When the reaction Ru(dmpd)2* → Ru(CH3C(CH2)CHC(CH2)CH2)(dmpd)* + H* on Ru(10-15) precovered with 11.8 H per nm² (1.69 nm² cell, dmpd: 2,4-dimethylpentadienyl) is calculated with r²SCAN+rVV10//rev-vdW-DF2 (remark: the same calculation in rev-vdW-DF2 missed its lab check on clean surfaces' barriers), the transition-state energy referenced to the vapor-phase reactant is -2.16 eV.